Computed values

Within r2SCAN, GeKTe₃ (001) (P1̄) (13.0 Å film) is found to have an electron affinity of 3.18 eV. Within r2SCAN, the (100) facet of francium silver gold chloride Fr₂AgAuCl₆ (I4/mmm) (14.5 Å film) is found to have an electron affinity of 5.25 eV. Within HSE06, Cu₂Ge₃O₈ (100) (C2/m) (9.6 Å film) (remark: not the ground state) is found to have an electron affinity of 4.61 eV. Within PBEsol, KLi₂SbSe₄ (100) (I4̄2m) (3.5 Å film) is found to have an electron affinity of 3.93 eV.